Task: estimate the MGGAC result for trigonal Zr2TiMo3N6 in P312.
Answer: density of states within about 0.4 eV of the Fermi level 0.332 states/eV per atom

Task: estimate the PET-OMat-S+D3(BJ) (machine-learned potential) result for monoclinic Al2Te2BrI in Cm (remark: without LO-TO splitting).
Answer: highest zone-center phonon 425 cm-1

Task: estimate the PET-OMAD-S (machine-learned potential) result for KLiS in P4/nmm (remark: without LO-TO splitting).
Answer: highest zone-center phonon 399 cm-1

Q: What does PET-OMat-S (machine-learned potential) give for L12 TaRh3 (+6.75% shear, axes [110] and [001])?
A: The energy relative to the unstrained cell is 39.72 meV/atom and the shear stress is 12.69 GPa.

Q: What does DFT (LDA) give for monoclinic YMoN3 in P2_1/m?
A: The volume is 14.8 Å³/atom.

Q: What does DFT (r2SCAN) give for tetragonal ordered MgS0.8Te0.2 in I-4m2 (under biaxial strain of -2% in the (001) plane)?
A: The lattice constant a is 4.058 Å, the lattice constant c is 29.55 Å, the density is 2.576 g/cm³, the mean distance to the nearest neighbour is 2.487 Å, the shortest distance from S to its first shell of neighbours is 2.458 Å and the longest distance from S to its first shell of neighbours is 2.468 Å.

Q: What does hybrid DFT (HSE06) give for orthorhombic Cs3H2F in Immm (under biaxial strain of -0.75% in the (001) plane)?
A: The calculated band gap is 3.73 eV.

Task: estimate the PET-OMat-S (machine-learned potential) result for IrCoCuAl in F-43m.
Answer: formation energy -0.27 eV/atom